Task: estimate the r2SCAN meta-GGA result for HoMnSn2 in Pbam.
Answer: incompressibility 67 GPa